Si: the Si(001) surface with 1 Cl, 1 Ge and 3 H added, structure 33896d by PBEsol → energy from the start -0.54 eV